First-principles data

Mg4TeSe3 [R3m], Br on Se's site, site 3a at 0 0 0.55 / HSE06 / (+/0) thermodynamic transition level above the valence band edge: 2.39 eV / donor ionization energy (+/0): 0.06 eV
hafnium tungstate [P213], interstitial H atom (H_i) / HSE06 / (+/0) thermodynamic transition level above the valence band edge: 4.02 eV / donor ionization energy (+/0): 1.42 eV / acceptor ionization energy (0/-): 4.67 eV / (0/-) thermodynamic transition level below the conduction band edge: 0.77 eV
beta-trisilicon tetranitride [P63/m], complex formed by a Ge-on-Si substitution and a B-on-Si substitution (GeSi–BSi) / HSE06 (remark: some electrons of B_Si–Ge_Si(-3) may be the host's own) / (-/3-) thermodynamic transition level above the valence band edge: 5.18 eV / (-/3-) thermodynamic transition level below the conduction band edge: 0.60 eV
2H-aluminium nitride, Mg-on-Al substitution (MgAl) / r2SCAN with HSE06 band edges (remark: further charges may be stable) / acceptor ionization energy (0/-): 1.00 eV / (0/-) thermodynamic transition level below the conduction band edge: 4.60 eV [observed: AlN (wurtzite, P63mc): defect level above the valence band = 0.51 eV (for Mg, acceptor), defect level above the valence band = 510 meV (for Mg, acceptor activation energy)]